Calculations on LaSTe₂ in Cmcm, No. 63 with r²SCAN+rVV10 yield a ħω_p,max − ħω_p,min of 7.72 eV.